Simulation summary

According to LDA against the same structure, ThNi₂ (P6/mmm, no. 191) (compare: structure) has an energy in LDA above the lower structure in its try's report of 43 meV per atom.
At the r²SCAN+rVV10 level, the (100) surface of CuS2 (P2/m) shows a surface energy of 0.40 J/m².
At the r2SCAN meta-GGA level, Na₂YBe₂Ni₇Al₁₂O₃₆ (Pm, no. 6) shows a density of 4.39 g/cm³, an energy above competing phases of 52 meV/atom and a cohesive energy of 5.61 eV/atom.
According to r²SCAN+U, Sr₃NiO₄ (C2/m, no. 12) (without spin polarization) has a formation energy of -2.55 eV per atom.